Pt$_3$AgCu$_8$, film, in (001) orientation,, roughly 13 Å in thickness, a {111} face of the cubic parent, outermost copper substituted with nickel; DFT (r2SCAN); net moment: 0.16 μB per atom
Ga$_8$PAs$_4$Sb$_3$ in Cm, neutral arsenic-site vacancy (site 4 of 4), 32-site supercell; DFT (r2SCAN); mean outward shift of the defect site's first shell of neighbours: -0.114 Å; largest shift of a host atom: 0.605 Å
Al$_5$B$_{20}$CN$_{24}$ in P1; DFT (PBEsol); largest spin moment on one atom: 0.266 μB
SrCaZnP2 in Cmc21, Lu substituting for Sr, 1 in 6; r2SCAN+D4; calculated widest gap near the Fermi level: 1.089 eV; calculated gap between filled and empty levels: 0.000 eV
Ti$_5$NbRu$_6$ in Immm, neutral titanium-site vacancy (site 2 of 3), 24-site supercell; r2SCAN+D3(BJ); density of states within about 0.4 eV of the Fermi level: 0.308 states/eV per atom
Pt$_3$SeS$_3$Te$_2$ in P3m1, neutral sulfur interstitial, 36-site supercell; DFT (r2SCAN); density of states within about 0.4 eV of the Fermi level: 0.295 states/eV per atom
Au$_4$InSn$_2$ in Pbam; hybrid DFT (HSE06) (remark: doubtful); density of states within about 0.4 eV of the Fermi level: 0.271 states/eV per atom
Pd$_3$AgCu$_2$ in P4/mmm, neutral silver-site vacancy, 24-atom supercell, referenced to the pure elements; hybrid DFT (HSE06) (remark: doubtful: it includes the strain energy of another functional's geometry); defect formation energy: 1.65 eV